{"compound": "triclinic InAl3AsSb3", "space_group": "P1, triclinic", "method": "r2SCAN", "unit cell dimension a [angstrom]": 4.343, "unit-cell edge length b [angstrom]": 7.510, "c-axis lattice parameter [angstrom]": 7.534}